amorphous InGaZnO4 of low density (5.24 g/cm³), Zn atom (with a share of the trapped electrons; neighbours O at 1.92, 1.95 and 2.41 Å; nearest metal Ga at 2.57 Å; 1.67 Å from the defect) at an O vacancy (charge 0; the missing O was bonded to 1 In, 2 Ga and 1 Zn; nearest metals Zn at 1.7 Å, Ga at 1.8 Å, Ga at 1.9 Å, In at 2.5 Å and Zn at 3.7 Å) | HSE06 ΔSCF on r²SCAN geometries (remark: not checked against measurements; a learned potential made the glass) | Zn 2p chemical shift in binding energy, referenced to the average of all Zn sites in the defect-free film: 0.05 eV
In-Ga-Zn oxide (amorphous, 1:1:4 metal atomic ratio), Zn atom (neighbours O at 1.91, 2.05, 2.05 and 2.07 Å; nearest metal Ga at 2.68 Å; 2.16 Å from the defect) at an O vacancy (charge +2; the missing O was bonded to 4 Zn; nearest metals Zn at 2.0 Å, Zn at 2.1 Å, Zn at 2.2 Å, Zn at 2.8 Å and Zn at 3.3 Å) | LAK ΔSCF on r²SCAN geometries (remark: not checked against measurements; a learned potential made the glass; without the cell's charged background, about 0.2 eV higher per unit of positive charge) | Zn 2p chemical shift in binding energy, referenced to the average of all Zn sites in the defect-free film: 0.47 eV